Simulation summary

Mn at the Mo(110)/α-Al2O3(0001) coincidence interface with Al-terminated α-Al2O3, most favourable interstitial site, a single solute atom per 0.77 nm², 11:4 in-plane cell ratio, misoriented by 7.1°, Al2O3 strained 2.4%/-3.9% | r²SCAN (remark: not checked against measurements; an idealized interface, with no sites tried inside the Al2O3; the cell's two interfaces act on each other across the thin layer) | segregation energy relative to a substitutional site in bulk Mo (negative = favorable segregation): -0.89 eV